First-principles data

| formula | space group | functional | E_f [eV atom⁻¹] |
|---|---|---|---|
| NaEr₂Hg₆ | P6/mmm, #191 | r²SCAN | -0.38 |